DFT (PBEsol) predicts that SnTi<sub>7</sub> (I4/mmm, No. 139) has a volume of 17 A^3/atom.

revTPSS gives Ru<sub>2</sub>Si (P6<sub>3</sub>/mmc, No. 194) a DOS near E<sub>F</sub> (about ±0.2 eV) of 1.321 states/eV per atom.

hybrid DFT (HSE06) gives PbRh<sub>2</sub>As (Pmc2<sub>1</sub>, No. 26) a volume of 18 A^3/atom.

AK13 gives IrBaK<sub>2</sub>O<sub>4</sub> (I-4m2, No. 119) (+2% (001) biaxial strain, out-of-plane dimension fixed) a largest on-site spin moment of 1.753 μ_B.

PBEsol+SOC gives Co7Ni2 (P-31m) a DOS near E<sub>F</sub> (about ±0.2 eV) of 1.074 states/eV per atom, a largest on-site spin moment of 1.689 μ_B and a maximum absolute local orbital moment of 0.070 μ_B.

DFT (PBEsol) gives Ta3W2Nb3 (Imm2) (at 12 GPa) a DOS near E<sub>F</sub> (about ±0.2 eV) of 0.959 states/eV per atom.

rev-vdW-DF2 gives Ge2S2TeSe (Pmc21) a DOS near E<sub>F</sub> (about ±0.4 eV) of 0.304 states/eV per atom.

DFT (r2SCAN) predicts that GaCu<sub>3</sub>Te<sub>4</sub> (I-42m, No. 121) (at the lattice parameters of Ag<sub>3</sub>GaTe<sub>4</sub>) has a K<sub>0</sub> of 23 GPa.